DFT results

With DFT-PBEsol, we obtain for Si substituting for In in Hf4In2BN (P-3m1) (1 in 8) a density of states within about 0.4 eV of the Fermi energy of 0.391 states/eV per atom.
With DFT-r2SCAN, we obtain for Mg replacing Si (9-fold site) in orthorhombic Nb5Si3 (Fmmm) (site fraction 1/12) a density of states within about 0.4 eV of the Fermi energy of 0.356 states/eV per atom.
Calculations on Hf substituting for Mn (next to 3 Al and 9 Mn) in gamma2-Mn5Al8 (R3m) (1 in 10) with DFT-HSE06 yield a density of states within about 0.4 eV of the Fermi energy of 0.415 states/eV per atom, a degree of spin polarisation around EF of -26.12 %, a cell spin magnetic moment of 30.36 Bohr magnetons and a maximum site-projected spin moment of 3.874 Bohr magnetons.
Calculations on a neutral vacancy on the Pd sublattice in rhombohedral LaPdAuAg (R3m) (cell size N_atoms = 32) with DFT-r2SCAN yield a density of states within about 0.4 eV of the Fermi energy of 0.400 states/eV per atom.
Calculations on Ga replacing In in tetragonal La2InGe2 (P4/mbm) (site fraction 1/6) with DFT-HSE06 yield a density of states within about 0.4 eV of the Fermi energy of 0.375 states/eV per atom.
Calculations on Fe substituting for Ni in LaRh2NiB (P2/m) (1 in 6) with DFT-HSE06 yield a density of states within about 0.4 eV of the Fermi energy of 0.153 states/eV per atom, a degree of spin polarisation around EF of -31.84 %, a cell spin magnetic moment of 1.577 Bohr magnetons and a maximum site-projected spin moment of 2.423 Bohr magnetons.
Calculations on cubic LaScGa2 (Fm-3m) with DFT-r2SCAN yield a density of states within about 0.4 eV of the Fermi energy of 0.508 states/eV per atom.
Calculations on trigonal In2AlN2As (P3m1) with MGGAC yield a density of states within about 0.4 eV of the Fermi energy of 0.066 states/eV per atom.
With DFT-r2SCAN, we obtain for Mg replacing Co in Heusler MnCo2Sn (site fraction 1/16) a density of states within about 0.4 eV of the Fermi energy of 0.447 states/eV per atom, a degree of spin polarisation around EF of 0.71 %, a cell spin magnetic moment of 43.55 Bohr magnetons and a maximum site-projected spin moment of 3.567 Bohr magnetons.
Calculations on neutral Y on the Pt site in tetragonal YRhPt2 (P4/mmm) (cell size N_atoms = 32) with DFT-r2SCAN yield a density of states within about 0.4 eV of the Fermi energy of 0.701 states/eV per atom.
With DFT-HSE06, we obtain for triclinic Hf2ScNb5C8 (P1) (pair in the close arrangement) a density of states within about 0.4 eV of the Fermi energy of 0.237 states/eV per atom.
Calculations on Ir replacing Co in rhombohedral CoPd5 (R32) (site fraction 1/4) with DFT-HSE06 yield a density of states within about 0.4 eV of the Fermi energy of 0.575 states/eV per atom, a degree of spin polarisation around EF of -52.03 %, a cell spin magnetic moment of 15 Bohr magnetons and a maximum site-projected spin moment of 2.636 Bohr magnetons.
With DFT-PBEsol, we obtain for a neutral Cu-on-As antisite (next to 3 Ni) in Sr2NiCuAs2 (P-6m2) (24-atom cell) (remark: doubtful) a density of states within about 0.4 eV of the Fermi energy of 0.426 states/eV per atom.
With DFT-PBEsol, we obtain for EuLaI4 (C2/c) (remark: doubtful) a density of states within about 0.4 eV of the Fermi energy of 0.640 states/eV per atom.
With DFT (LDA), we obtain for monoclinic ordered Mg0.75Zn0.25Cu2 (Cm) a density of states within about 0.4 eV of the Fermi energy of 0.356 states/eV per atom.
Calculations on Pt substituting for V in A15 V3Pd (Pm-3n) (1 in 24) with r²SCAN+SOC yield a density of states within about 0.4 eV of the Fermi energy of 1.184 states/eV per atom.
Calculations on Ag substituting for Cu (site 1 of 5) in AuCu5Sn3Bi3 (P3m1) (1 in 15) with DFT-r2SCAN yield a density of states within about 0.4 eV of the Fermi energy of 0.386 states/eV per atom.
Calculations on monoclinic Hf2BiSb5 (Cm) with OFR2 yield a density of states within about 0.4 eV of the Fermi energy of 0.431 states/eV per atom.
With DFT-HSE06, we obtain for Ga replacing Ru in modified-fluorite RuO2 (site fraction 1/8) a density of states within about 0.4 eV of the Fermi energy of 0.261 states/eV per atom.
With BEEF-vdW, we obtain for monoclinic Cr8Ni (C2/m) a density of states within about 0.4 eV of the Fermi energy of 1.177 states/eV per atom.
Calculations on a neutral vacancy on the Pd sublattice (site 3 of 4) in tetragonal Pd9Cu2Bi (P4/mmm) (cell size N_atoms = 24) with rev-vdW-DF2 yield a density of states within about 0.4 eV of the Fermi energy of 0.863 states/eV per atom.
With r²SCAN+rVV10, we obtain for Se replacing Te in tetragonal TaSiTe (P4/nmm) (site fraction 1/8) a density of states within about 0.4 eV of the Fermi energy of 0.401 states/eV per atom.
Calculations on In4Sn4Bi3Sb (P-43m) with DFT-HSE06 (remark: doubtful) yield a density of states within about 0.4 eV of the Fermi energy of 0.227 states/eV per atom.
With DFT (LDA), we obtain for a neutral vacancy on the In sublattice (6-fold site) in rhombohedral Pd3In2S2 (R-3m) (cell size N_atoms = 28) a density of states within about 0.4 eV of the Fermi energy of 0.445 states/eV per atom.